1. AlF3 (Pm-3m): DFT-LDA electron effective mass m* 0.56 m0
2. L12-ordered Cu3Ag, under biaxial strain of +1% in the (001) plane: r²SCAN lowest q = 0 optical phonon frequency ν_opt (minus sign if imaginary) 128.5 cm⁻¹
3. orthorhombic NbTa3Si4 (Pmmm, orthorhombic), pressurized to 20 GPa: DFT-LDA D(E) averaged from about 0.2 eV below to about 0.2 eV above EF 0.396 states/eV per atom
4. monoclinic V2NbTa2C5 (Cm, monoclinic), +3.6% [100]/[010] shear strain: PET-MAD-S 1.6 (machine-learned potential) strain energy 9.139 meV/atom, stress in shear 7.912 GPa